According to r2SCAN, for its lowest face, CsLa$_{4}$Ni$_{9}$ZnGe$_{10}$ [Cc] has a surface energy of 0.31 J/m² and a work function of 0.81 eV.
At the r2SCAN+rVV10, for its lowest face level, Zr6TaIn3C6Bi2 [P-3m1] shows a surface energy of 0.25 J/m² and a work function of 4.14 eV.